amorphous Ga-Zn oxide (Ga:Zn = 5:1), Ga atom (bonded to 4 O; to 6 O without the defect; 2.53 Å from the defect) at interstitial H (charge -1; as a hydroxyl; nearest metals Ga at 2.5 Å, Ga at 2.5 Å, Ga at 2.5 Å, Zn at 2.6 Å and Ga at 3.2 Å) by HSE06 on r2SCAN geometries (remark: such values missed their lab check; a learned potential made the glass; metals trap two of the electrons) -> nuclear quadrupole coupling constant C_Q of ⁷¹Ga 25.3 MHz
amorphous In-Ga-Zn oxide (In:Ga:Zn = 1:4:1), Ga atom (bonded to 5 O at 1.85 to 2.10 Å), defect-free, quenched sample 4 by r2SCAN (remark: such values missed their lab check; a learned potential made the glass) -> nuclear quadrupole coupling constant C_Q of ⁷¹Ga -18.3 MHz, quadrupolar asymmetry 0.26
a-InGaZnO (In:Ga:Zn = 2:3:1), Ga atom (bonded to 4 O at 1.82 to 1.89 Å), pristine, quenched model 6 by HSE06 on r2SCAN geometries (remark: such values missed their lab check; a learned potential made the glass) -> nuclear quadrupole coupling constant C_Q of ⁷¹Ga 8.9 MHz
a-In-Ga-O (cation ratio In:Ga = 1:2), Ga atom (bonded to 4 O at 1.82 to 1.88 Å) (the higher in coupling of 2 such), pristine, quenched model 8 by r2SCAN (remark: such values missed their lab check; a learned potential made the glass) -> nuclear quadrupole coupling constant C_Q of ⁷¹Ga 13.5 MHz, quadrupolar asymmetry 0.29
amorphous In-Ga-Zn oxide (In:Ga:Zn = 3:1:2), Ga atom (bonded to 4 O; 2.72 Å from the defect) at interstitial H (charge -1; as H on metal; nearest metals In at 1.8 Å, Zn at 2.0 Å, Ga at 2.7 Å, In at 2.8 Å and Zn at 2.9 Å) by HSE06 on r2SCAN geometries (remark: such values missed their lab check; a learned potential made the glass; usually not the lowest form at this charge; includes a lasting rearrangement of the glass) -> nuclear quadrupole coupling constant C_Q of ⁷¹Ga 18.2 MHz
a-Ga-Zn-O (cation ratio Ga:Zn = 1:1), Ga atom (bonded to 4 O; 3.99 Å from the defect) at an O vacancy holding two H (charge 0; as two H on metals; the missing O was bonded to 2 Ga and 1 Zn; nearest metals Ga at 1.8 Å, Ga at 2.1 Å, Zn at 2.1 Å, Ga at 3.5 Å and Zn at 3.7 Å) by r2SCAN (remark: such values missed their lab check; a learned potential made the glass) -> nuclear quadrupole coupling constant C_Q of ⁷¹Ga 13.1 MHz, quadrupolar asymmetry 0.14
a-In-Ga-O (cation ratio In:Ga = 2:1), Ga atom (bonded to 4 O; 3.46 Å from the defect) at an O vacancy holding two H (charge +2; as one H on metal and a hydroxyl; the missing O was bonded to 1 In and 2 Ga; nearest metals Ga at 2.0 Å, Ga at 2.1 Å, In at 2.4 Å, In at 3.0 Å and Ga at 3.7 Å) by LAK on r2SCAN geometries (remark: such values missed their lab check; a learned potential made the glass) -> nuclear quadrupole coupling constant C_Q of ⁷¹Ga -17.8 MHz
a-Ga-Zn-O (cation ratio Ga:Zn = 2:1), Ga atom (bonded to 4 O; 2.81 Å from the defect) at an O vacancy (charge +2; the missing O was bonded to 2 Ga and 1 Zn; nearest metals Zn at 2.4 Å, Ga at 2.5 Å, Ga at 2.8 Å, Ga at 2.9 Å and Zn at 3.3 Å) by r2SCAN (remark: such values missed their lab check; a learned potential made the glass) -> nuclear quadrupole coupling constant C_Q of ⁷¹Ga 17.8 MHz, quadrupolar asymmetry 0.60
a-In-Ga-O (cation ratio In:Ga = 1:5), Ga atom (bonded to 4 O; 3.38 Å from the defect) at an O vacancy holding one H (charge -1; as H on metal; the missing O was bonded to 1 In and 2 Ga; nearest metals Ga at 1.4 Å, Ga at 1.6 Å, In at 2.4 Å, Ga at 2.9 Å and Ga at 3.4 Å) by HSE06 on r2SCAN geometries (remark: such values missed their lab check; a learned potential made the glass; metals trap two of the electrons, and in HSE06 such forms are almost never as stable as charge +1) -> nuclear quadrupole coupling constant C_Q of ⁷¹Ga 11.9 MHz
a-InGaZnO (In:Ga:Zn = 5:1:6), Ga atom (with a share of the trapped electrons; neighbours O at 1.91, 1.92 and 2.02 Å; nearest metal Zn at 2.54 Å; 1.55 Å from the defect) at an O vacancy with one H 2.7 Å away (charge -1; as H on metal; the missing O was bonded to 1 In, 1 Ga and 1 Zn; the metals nearest to the vacant site are Ga at 1.6 Å, Zn at 1.7 Å, In at 2.3 Å, Zn at 3.2 Å and Zn at 3.7 Å) by LAK on r2SCAN geometries (remark: such values missed their lab check; a learned potential made the glass; it may ionize in a larger cell; metals trap two of the electrons, and in HSE06 such forms are almost never as stable as charge +1) -> nuclear quadrupole coupling constant C_Q of ⁷¹Ga -27.3 MHz, quadrupolar asymmetry 0.80
a-InGaZnO (In:Ga:Zn = 4:1:1), Ga atom (bonded to 4 O; 3.93 Å from the defect) at an O vacancy (charge +2; the missing O was bonded to 4 In; nearest metals In at 2.2 Å, In at 2.4 Å, In at 2.5 Å, In at 2.7 Å and In at 3.6 Å) by r2SCAN (remark: such values missed their lab check; a learned potential made the glass; the sign means little, as η is near 1) -> nuclear quadrupole coupling constant C_Q of ⁷¹Ga -8.3 MHz, quadrupolar asymmetry 0.91
amorphous Ga2O3, Ga atom (bonded to 4 O at 1.79 to 1.92 Å), defect-free, quenched sample 8 by HSE06 on r2SCAN geometries (remark: such values missed their lab check; a learned potential made the glass) -> nuclear quadrupole coupling constant C_Q of ⁷¹Ga 15.3 MHz
a-InGaZnO (In:Ga:Zn = 1:3:2), Ga atom (bonded to 4 O at 1.82 to 1.89 Å) (the lower in coupling of 2 such), pristine, quenched model 8 by HSE06 on r2SCAN geometries (remark: such values missed their lab check; a learned potential made the glass; the sign means little, as η is near 1) -> nuclear quadrupole coupling constant C_Q of ⁷¹Ga -22.4 MHz
a-InGaZnO (In:Ga:Zn = 2:1:3), Ga atom (bonded to 5 O; to 4 O without the defect; 3.79 Å from the defect) at interstitial H (charge +1; as a hydroxyl; nearest metals Zn at 2.4 Å, Zn at 2.5 Å, In at 2.5 Å, Ga at 2.7 Å and In at 2.7 Å) by HSE06 on r2SCAN geometries (remark: such values missed their lab check; a learned potential made the glass; includes a lasting rearrangement of the glass) -> nuclear quadrupole coupling constant C_Q of ⁷¹Ga 15.0 MHz
a-In-Ga-O (cation ratio In:Ga = 1:1), Ga atom (bonded to 5 O; 3.54 Å from the defect) at an O vacancy (charge 0; the missing O was bonded to 3 Ga; nearest metals Ga at 1.5 Å, Ga at 1.6 Å, Ga at 2.4 Å, In at 3.4 Å and Ga at 3.4 Å) by LAK on r2SCAN geometries (remark: such values missed their lab check; a learned potential made the glass) -> nuclear quadrupole coupling constant C_Q of ⁷¹Ga -27.9 MHz
a-InGaZnO (In:Ga:Zn = 1:3:6), Ga atom (bonded to 4 O; 3.82 Å from the defect) at interstitial H (charge -1; as H on metal; nearest metals Zn at 1.6 Å, Zn at 1.8 Å, Zn at 2.6 Å, Ga at 2.9 Å and Ga at 3.4 Å) by HSE06 on r2SCAN geometries (remark: such values missed their lab check; a learned potential made the glass; usually not the lowest form at this charge; includes a lasting rearrangement of the glass) -> nuclear quadrupole coupling constant C_Q of ⁷¹Ga -22.3 MHz